RbBiGeS₄ (P2₁/c) was studied in PBEsol, where its lattice constant b equals 6.748 Å and its cell angle β equals 107.86 degrees.